Calculated properties

Calculations on tetragonal barium dioxide with HISS+SOC yield a calculated Eg of 4.56 eV.